Simulation summary

With r2SCAN+rVV10, we obtain for VSb3S6 in P21/m a volume of 24.0 Å³ per atom.
Calculations on BaCuFeF6 in P21/c with r2SCAN+U (remark: the magnetic order is undecided) yield a largest atomic moment of 3.75 μB, a magnetisation of 0.46 T, a size of the spin polarisation at Fermi level of 100 % and a lead of parallel spins over the best other order of 0.0 meV per magnetic atom.
Measurements on Sb (R-3m) find a bulk modulus of 38.2 GPa (rhombohedral). With r2SCAN+D4, we obtain for rhombohedral elemental antimony a bulk modulus of 38 GPa.
Calculations on ZnAlGeN3 in R-3m with DFT (r2SCAN) yield a calculated band gap of 0.95 eV.
Calculations on strontium gallium sulfide in Ama2 with DFT (r2SCAN) yield an energy of formation of -1.37 eV per atom.
With DFT (r2SCAN), we obtain for the (301) surface of Mg2Pd6Pt in P42/mnm a surface energy of 1.43 J/m².
Calculations on CoIr in I41/amd with DFT (r2SCAN) yield a shear modulus of 127 GPa and a Young's modulus of 330 GPa.
Calculations on MnFeF6 in C2/c with r2SCAN+U yield a largest altermagnetic splitting of 0.21 eV, a mean altermagnetic splitting of 0.065 eV and a lead of the best altermagnetic order over the best other of 1.7 meV per magnetic atom.
Calculations on Ga2GeSb in P3m1 with r2SCAN+rVV10 yield a net moment of 0.00 μB per atom.
Calculations on NaFeO3 in R-3c with DFT (r2SCAN) yield an energy of formation of -1.34 eV per atom.
With r2SCAN+rVV10, we obtain for YAl(BO3)2 in Ibam a net moment of 0.00 μB per atom.
With DFT (r2SCAN), we obtain for the (112) Ni4Pd3Cu surface in P4mm a surface energy of 1.67 J/m².
Calculations on Li3Sc5W12Si16 in P1 with DFT (PBEsol) yield a bulk modulus of 180 GPa.
Calculations on K2Ba2Fe3Ru5As4P4 in Cmm2 with DFT (PBEsol) yield a net moment of 0.00 μB per atom.
With DFT (r2SCAN), we obtain for ordered Mg0.6Cd0.4O in P21/m (NSP calculation) a density of 5.69 g/cm³ and a cohesive energy of 4.35 eV/atom.
With DFT (r2SCAN), we obtain for ScGa5As in P4/nmm a density of 5.84 g/cm³, an energy above competing phases of 164 meV/atom, a cohesive energy of 3.30 eV/atom and a states at Fermi level of 0.39 per eV per atom.